Crystal  Space group  Case  Theory  Remark  WF [eV]
Mo2Si3C5  Imm2  (010) surface, 7.6 Å film  hybrid DFT (HSE06)  -  5.11
Ga2Ta3Zr(1 1 0)  Fmm2, no. 42  film 6.7 angstroms in thickness  DFT (r2SCAN)  -  3.99
Heusler PbPd2Sc(1 1 0)  -  film 9.3 angstroms in thickness  r²SCAN+rVV10  -  4.09
Ni4ZrP2(0 0 1)  P42/mnm, no. 136  film 8.9 angstroms in thickness  r²SCAN+rVV10  -  4.54
Ti2Zr2HfN5(0 0 1)  Immm, no. 71  film 15.6 angstroms in thickness  hybrid DFT (HSE06)  -  3.24
Ga2CrS4  P-3m1, no. 164  2D sheet, thickness 1 layer  DFT-LDA  doubtful  3.83
MgCa2Ba  -  film with its surfaces parallel to the (110) planes, film thickness ~12 Å, plane indexed on the ordered lattice  DFT (PBEsol)  -  2.70
cupric molybdate-III(0 0 1)  -  film 17.4 angstroms in thickness  DFT (PBEsol)  not the ground state  6.42
Al6Cu7(10-11)  R-3m, no. 166  film 12.4 angstroms in thickness  hybrid DFT (HSE06)  -  4.50
CoPt  P4/nmm  (100) surface, 10.7 Å film  DFT (r2SCAN)  -  4.86
AlZn3Ca(1 0 0)  I4mm, no. 107  film 6.2 angstroms in thickness  hybrid DFT (HSE06)  -  3.70
WTaSi4(1 1 0)  P4/mmm, no. 123  film 11.4 angstroms in thickness  SOGGA  -  4.25
Cu2Au7(10-10)  P-62m, no. 189  film 6.7 angstroms in thickness  DFT (PBEsol)  doubtful  5.22
Zr2Ge  -  film with its surfaces parallel to the (101) planes, with a thickness of about 10 Å  DFT (r2SCAN)  -  3.37
SrCa2Zn2Si2  R-3m  (11-20) surface, 6.3 Å film  hybrid DFT (HSE06)  -  3.49
IrV2C  -  film with its surfaces parallel to the (11-20) planes, thickness ≈ 7 Å, indices referred to the ordered cell, Ru substituted for the outermost Ir  vdW-DF3-opt2  -  4.31